Simulation summary

crystal  system  theory  remark  ground-state q_Bader(Ti) [e]  Bader charge of Ti with the core hole (hole charge included) [e]
TiN(111), with a full layer of F in the places of the next N  surface Ti atom (bonded to 6 N; 3.6 Å below the surface's top heavy atom; one of 12 alike)  r2SCAN on r2SCAN+rVV10 geometries  an idealized termination  1.75  1.39